First-principles data

r²SCAN+U predicts that Mn₁₁As₂O₁₆ [No. 12] has an average volume per atom of 12 Å³ per atom. r2SCAN predicts that PbHf₂GeO₈ [No. 121] has a ρ_calc of 9.39 g/cm³, a decomposition energy (negative if stable) of 51 meV/atom and a cohesion energy of 6.07 eV/atom.